DFT results

* KAg2CoO3 (Pnma): r2SCAN magnetic moment 0.00 μB/atom
* BaCaSn2O6 (#123): LDA volume 13.2 Å³/atom
* ZnHgSeTe (#25), +1% equibiaxial strain in (100): Stillinger-Weber (force field) lowest optical phonon at the zone centre (negative if imaginary) 79.50 cm⁻¹
* Hf2Ta3C5 (#166): MACE-MPA-0 (machine-learned potential) volume 11.6 Å³/atom
* Nb2W3C2N3 (#187), -1% equibiaxial strain in (0001): r2SCAN strain normal to the (0001) plane 0.455 %
* ZrTiSn2S8 (#12): MS2 computed smallest direct gap 0.567 eV
* Ni6B2Sn5 (#189): PBE volume 14.9 Å³/atom
* LiTaO3 (#167), ε_[0001] = +1%, uniaxial: PBEsol energy relative to the unstrained cell 0.718 meV/atom, uniaxial stress, positive in tension 2.227 GPa
* Al3PAs2 (#156), -1.2% equibiaxial strain in (0001): GFN1-xTB (tight binding) energy relative to the unstrained cell 2.817 meV/atom, mean in-plane stress, positive in tension -1.783 GPa
* Ga4PAs2Sb (#6): PBEsol (remark: without LO-TO splitting) highest zone-center phonon 339 cm-1
* KBiTi2O6 (#123), at p = 2.5 GPa: WC computed smallest direct gap 2.265 eV [experimental value: K0.5Bi0.5TiO3 (alloy, P4mm) at ambient pressure: optical gap = 3.01 eV (ceramic, direct, UV-visible)]
* YInAl2O6 (#155): MACE-MPA-0 (machine-learned potential) elastic constant C11 -120.5 GPa, elastic constant C12 620.4 GPa, elastic constant C13 75.18 GPa, elastic constant C33 295.4 GPa, elastic constant C44 86.46 GPa